Calculated properties

amorphous In-Ga-Zn oxide (In:Ga:Zn = 2:1:1), Zn atom (bonded to 4 O; 2.56 Å from the defect) at interstitial H (charge +1; as a hydroxyl; nearest metals Ga at 2.5 Å, Zn at 2.6 Å, In at 2.7 Å, Zn at 2.8 Å and In at 3.0 Å) / r²SCAN (remark: not checked against measurements; a learned potential made the glass; includes a lasting rearrangement of the glass; without the cell's charged background, about 0.2 eV higher per unit of positive charge; with the core hole its sign may differ) / initial-state ΔBE(Zn 1s) vs. the Zn mean in the defect-free film 0.28 eV / initial-state Zn 1s core-level binding energy shift relative to the same atom in the defect-free structure 0.02 eV
amorphous mixed oxide of indium, gallium and zinc in the atomic proportions 1:1:2, Zn atom (bonded to 4 O; 3.84 Å from the defect) at interstitial H (charge -1; as H on metal; nearest metals Zn at 1.5 Å, In at 2.0 Å, In at 3.3 Å, Zn at 3.6 Å and In at 3.7 Å) / r²SCAN (remark: not checked against measurements; a learned potential made the glass; usually not the lowest form at this charge; includes a lasting rearrangement of the glass; without the cell's charged background, about 0.2 eV higher per unit of positive charge; with the core hole its sign may differ) / initial-state ΔBE(Zn 1s) vs. the Zn mean in the defect-free film -0.28 eV / initial-state Zn 1s core-level binding energy shift relative to the same atom in the defect-free structure -0.12 eV
amorphous In-Ga-Zn oxide (In:Ga:Zn = 5:1:6), Zn atom (bonded to 4 O; 2.89 Å from the defect) at an O vacancy (charge +2; the missing O was bonded to 1 In and 3 Zn; nearest metals Zn at 1.8 Å, Zn at 2.4 Å, Zn at 2.5 Å, Zn at 2.9 Å and In at 3.2 Å) / r²SCAN (remark: not checked against measurements; a learned potential made the glass; without the cell's charged background, about 0.2 eV higher per unit of positive charge; with the core hole its sign may differ) / initial-state ΔBE(Zn 1s) vs. the Zn mean in the defect-free film 0.19 eV / initial-state Zn 1s core-level binding energy shift relative to the same atom in the defect-free structure 0.19 eV
amorphous In-Ga-Zn oxide (In:Ga:Zn = 1:1:4), Zn atom (bonded to 4 O; 2.63 Å from the defect) at interstitial H (charge -1; as H on metal; nearest metals Zn at 1.7 Å, Zn at 1.8 Å, Zn at 2.4 Å, Zn at 2.6 Å and Zn at 2.6 Å) / r²SCAN (remark: not checked against measurements; a learned potential made the glass; usually not the lowest form at this charge; without the cell's charged background, about 0.2 eV higher per unit of positive charge; with the core hole its sign may differ) / initial-state ΔBE(Zn 1s) vs. the Zn mean in the defect-free film -0.21 eV / initial-state Zn 1s core-level binding energy shift relative to the same atom in the defect-free structure -0.06 eV
amorphous InGaZnO4 (cooled at 270 K/ps), Zn atom (bonded to 5 O; 3.84 Å from the defect) at an O vacancy holding one H (charge -1; as H on metal; the missing O was bonded to 2 In and 2 Zn; nearest metals Zn at 1.7 Å, Zn at 1.9 Å, In at 2.7 Å, In at 2.7 Å and Ga at 3.2 Å) / r²SCAN (remark: not checked against measurements; a learned potential made the glass; metals trap two of the electrons, and in HSE06 such forms are almost never as stable as charge +1; includes a lasting rearrangement of the glass; without the cell's charged background, about 0.2 eV higher per unit of positive charge; with the core hole its sign may differ) / initial-state ΔBE(Zn 1s) vs. the Zn mean in the defect-free film 0.19 eV / initial-state Zn 1s core-level binding energy shift relative to the same atom in the defect-free structure 0.00 eV
amorphous mixed oxide of indium, gallium and zinc in the atomic proportions 2:1:2, Zn atom (bonded to 4 O; 3.84 Å from the defect) at interstitial H (charge -1; as H on metal; nearest metals Zn at 1.5 Å, Zn at 1.9 Å, Zn at 2.3 Å, In at 2.7 Å and Zn at 3.3 Å) / r²SCAN (remark: not checked against measurements; a learned potential made the glass; usually not the lowest form at this charge; includes a lasting rearrangement of the glass; without the cell's charged background, about 0.2 eV higher per unit of positive charge; with the core hole its sign may differ) / initial-state ΔBE(Zn 1s) vs. the Zn mean in the defect-free film -0.20 eV / initial-state Zn 1s core-level binding energy shift relative to the same atom in the defect-free structure -0.31 eV
amorphous ternary oxide containing indium and zinc in a mole ratio of 1 to 3, Zn atom (bonded to 4 O; 3.29 Å from the defect) at an O vacancy (charge +2; the missing O was bonded to 4 Zn; nearest metals Zn at 2.4 Å, Zn at 2.5 Å, Zn at 2.6 Å, Zn at 2.6 Å and Zn at 3.3 Å) / r²SCAN (remark: not checked against measurements; a learned potential made the glass; includes a lasting rearrangement of the glass; without the cell's charged background, about 0.2 eV higher per unit of positive charge; with the core hole its sign may differ) / initial-state ΔBE(Zn 1s) vs. the Zn mean in the defect-free film -0.38 eV / initial-state Zn 1s core-level binding energy shift relative to the same atom in the defect-free structure -0.07 eV
amorphous ternary oxide containing indium and zinc in a mole ratio of 1 to 5, Zn atom (bonded to 4 O; 3.92 Å from the defect) at an O vacancy (charge +2; the missing O was bonded to 4 Zn; nearest metals Zn at 2.1 Å, Zn at 2.5 Å, Zn at 2.6 Å, Zn at 2.7 Å and Zn at 3.7 Å) / r²SCAN (remark: not checked against measurements; a learned potential made the glass; includes a lasting rearrangement of the glass; without the cell's charged background, about 0.2 eV higher per unit of positive charge; with the core hole its sign may differ) / initial-state ΔBE(Zn 1s) vs. the Zn mean in the defect-free film 0.08 eV / initial-state Zn 1s core-level binding energy shift relative to the same atom in the defect-free structure -0.12 eV
amorphous mixed oxide of indium, gallium and zinc in the atomic proportions 4:1:1, Zn atom (bonded to 4 O; 2.60 Å from the defect) at interstitial H (charge +1; as a hydroxyl; nearest metals In at 2.6 Å, Zn at 2.6 Å, In at 2.7 Å, In at 2.8 Å and Ga at 3.2 Å) / r²SCAN (remark: not checked against measurements; a learned potential made the glass; without the cell's charged background, about 0.2 eV higher per unit of positive charge; with the core hole its sign may differ) / initial-state ΔBE(Zn 1s) vs. the Zn mean in the defect-free film 0.10 eV / initial-state Zn 1s core-level binding energy shift relative to the same atom in the defect-free structure 0.16 eV
amorphous In-Ga-Zn oxide (In:Ga:Zn = 1:3:6), Zn atom (bonded to 4 O; 3.75 Å from the defect) at an O vacancy (charge +2; the missing O was bonded to 1 In and 2 Zn; nearest metals In at 2.3 Å, Zn at 2.6 Å, Zn at 2.9 Å, Zn at 2.9 Å and Zn at 3.1 Å) / r²SCAN (remark: not checked against measurements; a learned potential made the glass; without the cell's charged background, about 0.2 eV higher per unit of positive charge; with the core hole its sign may differ) / initial-state ΔBE(Zn 1s) vs. the Zn mean in the defect-free film -0.03 eV / initial-state Zn 1s core-level binding energy shift relative to the same atom in the defect-free structure 0.10 eV
amorphous mixed oxide of indium, gallium and zinc in the atomic proportions 3:2:1, Zn atom (bonded to 4 O and 2 H; to 4 O without the defect; 1.89 Å from the defect) at an O vacancy holding two H (charge 0; as two H on metals; the missing O was bonded to 2 In, 1 Ga and 1 Zn; nearest metals Zn at 1.9 Å, Ga at 2.1 Å, In at 2.5 Å, In at 3.1 Å and In at 3.6 Å) / r²SCAN (remark: not checked against measurements; a learned potential made the glass; with the core hole its sign may differ) / initial-state ΔBE(Zn 1s) vs. the Zn mean in the defect-free film 0.82 eV / initial-state Zn 1s core-level binding energy shift relative to the same atom in the defect-free structure 0.57 eV
amorphous ternary oxide containing gallium and zinc in a mole ratio of 1 to 5, Zn atom (bonded to 3 O and 1 H; to 4 O without the defect; 1.66 Å from the defect) at an O vacancy holding one H (charge +1; as H on metal; the missing O was bonded to 4 Zn; nearest metals Zn at 1.7 Å, Zn at 2.1 Å, Zn at 2.7 Å, Zn at 2.7 Å and Ga at 3.2 Å) / r²SCAN (remark: not checked against measurements; a learned potential made the glass; without the cell's charged background, about 0.2 eV higher per unit of positive charge; with the core hole its sign may differ) / initial-state ΔBE(Zn 1s) vs. the Zn mean in the defect-free film 1.12 eV / initial-state Zn 1s core-level binding energy shift relative to the same atom in the defect-free structure 0.53 eV
amorphous mixed oxide of indium, gallium and zinc in the atomic proportions 4:2:3, Zn atom (bonded to 4 O; 3.59 Å from the defect) at an O vacancy holding one H (charge +1; as H on metal; the missing O was bonded to 3 In and 1 Zn; nearest metals In at 1.9 Å, Zn at 2.0 Å, In at 2.5 Å, In at 3.1 Å and Zn at 3.5 Å) / r²SCAN (remark: not checked against measurements; a learned potential made the glass; without the cell's charged background, about 0.2 eV higher per unit of positive charge; with the core hole its sign may differ) / initial-state ΔBE(Zn 1s) vs. the Zn mean in the defect-free film 0.41 eV / initial-state Zn 1s core-level binding energy shift relative to the same atom in the defect-free structure 0.30 eV
amorphous mixed oxide of indium, gallium and zinc in the atomic proportions 5:1:3, Zn atom (bonded to 4 O; 3.71 Å from the defect) at an O vacancy holding one H (charge +1; as H on metal; the missing O was bonded to 3 In and 1 Zn; nearest metals Zn at 1.8 Å, In at 2.2 Å, In at 2.3 Å, In at 2.5 Å and In at 3.6 Å) / r²SCAN (remark: not checked against measurements; a learned potential made the glass; without the cell's charged background, about 0.2 eV higher per unit of positive charge; with the core hole its sign may differ) / initial-state ΔBE(Zn 1s) vs. the Zn mean in the defect-free film 0.33 eV / initial-state Zn 1s core-level binding energy shift relative to the same atom in the defect-free structure 0.23 eV
amorphous In-Ga-Zn oxide (In:Ga:Zn = 1:3:2), Zn atom (bonded to 4 O; 3.38 Å from the defect) at an O vacancy holding one H (charge +1; as H on metal; the missing O was bonded to 1 In, 1 Ga and 1 Zn; nearest metals Zn at 1.7 Å, Ga at 2.0 Å, In at 2.6 Å, Ga at 3.1 Å and Ga at 3.2 Å) / r²SCAN (remark: not checked against measurements; a learned potential made the glass; without the cell's charged background, about 0.2 eV higher per unit of positive charge; with the core hole its sign may differ) / initial-state ΔBE(Zn 1s) vs. the Zn mean in the defect-free film -0.06 eV / initial-state Zn 1s core-level binding energy shift relative to the same atom in the defect-free structure 0.04 eV
amorphous mixed oxide of indium, gallium and zinc in the atomic proportions 3:1:2, Zn atom (bonded to 5 O; to 4 O without the defect; 3.55 Å from the defect) at interstitial H (charge -1; as H on metal; nearest metals Ga at 1.6 Å, Zn at 2.1 Å, In at 3.1 Å, Zn at 3.2 Å and In at 3.3 Å) / r²SCAN (remark: not checked against measurements; a learned potential made the glass; usually not the lowest form at this charge; includes a lasting rearrangement of the glass; without the cell's charged background, about 0.2 eV higher per unit of positive charge; with the core hole its sign may differ) / initial-state ΔBE(Zn 1s) vs. the Zn mean in the defect-free film 0.09 eV / initial-state Zn 1s core-level binding energy shift relative to the same atom in the defect-free structure -0.58 eV